DFT results

PET-OMAD-S (machine-learned potential) gives Pd$_{5}$Au$_{2}$Te (100) (I4/mmm) (slab thickness = 6.1 Å) a surface energy of 1.32 J/m². r2SCAN gives V$_{3}$Mo (010) (Cmcm) (slab thickness = 8.4 Å) a surface energy of 2.72 J/m². N12 gives the (11-20) surface of MnFe (P-6m2) (7.3 Å film) (remark: doubtful: it includes the strain energy of another functional's geometry) a surface energy of 3.36 J/m². MACE-MPA-0 (machine-learned potential) gives Sc$_{2}$TiO$_{5}$ (001) (Cmcm) (slab thickness = 15.0 Å) a surface energy of 1.10 J/m². r2SCAN gives PtSnSe (100) (Pca2$_{1}$) (slab thickness = 6.3 Å) (remark: doubtful: it includes the strain energy of another functional's geometry) a surface energy of 0.90 J/m². AM05 predicts that Pt$_{3}$GeBi$_{5}$ (10$\bar{1}$0) (P31m) (slab thickness = 22.7 Å) (remark: doubtful: it includes the strain energy of another functional's geometry) has a surface energy of 0.79 J/m². SevenNet-l3i5 (machine-learned potential) gives Sn$_{2}$HgS$_{3}$ (110) (I4/mmm) (slab thickness = 11.5 Å) a surface energy of 0.02 J/m². r²SCAN+D3(BJ)-ATM predicts that Zr$_{2}$TiGa$_{2}$ (100) (P4/mbm) (slab thickness = 3.5 Å) has a surface energy of 2.33 J/m². PET-OMat-S (machine-learned potential) gives ordered Hf$_{0.25}$Zr$_{0.5}$Ti$_{0.25}$N (110) (P4mm) (slab thickness = 6.7 Å) a surface energy of 1.09 J/m². PET-MAD-S 1.6 (machine-learned potential) gives MAX-phase Ti$_{2}$GaC (11$\bar{2}$0) (slab thickness = 7.6 Å) a surface energy of 2.50 J/m². LDA gives Ba$_{2}$GeO$_{4}$ (001) (I4/mmm) (slab thickness = 6.5 Å) (remark: doubtful: it includes the strain energy of another functional's geometry) a surface energy of 0.48 J/m². r2SCAN gives ordered RbCl$_{0.8}$I$_{0.2}$ (110) (C2/m) (slab thickness = 13.4 Å) a surface energy of 0.28 J/m². r2SCAN predicts that the (001) surface of Ti4In2C (I41/amd) (6.4 Å film) has a surface energy of 1.15 J/m². PBEsol predicts that Mn$_{5}$Ni (10$\bar{1}$0) (P$\bar{6}$2m) (slab thickness = 14.8 Å) (remark: doubtful) has a surface energy of 3.28 J/m². r2SCAN gives TiNb$_{2}$C$_{2}$ (110) (C2/c) (slab thickness = 17.8 Å) a surface energy of 3.22 J/m². HSE06 predicts that SrCuGa$_{2}$Al (100) (I$\bar{4}$m2) (slab thickness = 4.2 Å) (remark: doubtful: it includes the strain energy of another functional's geometry) has a surface energy of 0.96 J/m². r²SCAN+D3(BJ) gives Ca$_{2}$Cu$_{3}$Ga (10$\bar{1}$0) (P6$_{3}$/mmc) (slab thickness = 9.2 Å) (remark: doubtful: it includes the strain energy of another functional's geometry) a surface energy of 1.05 J/m². BLYP+D3 predicts that the (100) surface of Ag3AsS4 (Pmn21) (15.5 Å film) (remark: doubtful: it includes the strain energy of another functional's geometry) has a surface energy of 0.71 J/m². PBEsol predicts that the (101) surface of Nb5Te4 (I4/m) (6.8 Å film) has a surface energy of 1.23 J/m². PBEsol gives Sr$_{3}$As$_{2}$ (0001) (P$\bar{3}$m1) (slab thickness = 6.7 Å) a surface energy of 0.43 J/m². PET-OMAD-S (machine-learned potential) gives Sc$_{3}$Sn (111) (Pm$\bar{3}$m) (slab thickness = 10.3 Å) a surface energy of 1.18 J/m². r2SCAN gives the (010) surface of orthorhombic-I HfO2 (Pbca) (15.0 Å film) a surface energy of 2.07 J/m². PBEsol gives Ti$_{2}$TaZn$_{6}$ (10$\bar{1}$0) (P6/mmm) (slab thickness = 12.6 Å) a surface energy of 1.80 J/m². PET-MAD-S 1.6 (machine-learned potential) predicts that MgPb$_{3}$S$_{4}$ (11$\bar{2}$0) (R$\bar{3}$m) (slab thickness = 4.0 Å) has a surface energy of 0.22 J/m².